Calculations on GB diffusion of Sn in the Σ5 (210)[001] symmetric tilt GB of fcc Ir with RPBE (remark: the same calculation in r2SCAN missed its lab check) yield a migration energy of the Sn–vacancy pair on Ir sites along [001] of 2.43 eV, a migration energy of the Sn–vacancy pair on Ir sites along [1-20] of 2.69 eV, a tin interstitial or interstitialcy migration barrier in the [001] direction of 1.56 eV and a tin interstitial or interstitialcy migration barrier in the [1-20] direction of 2.18 eV.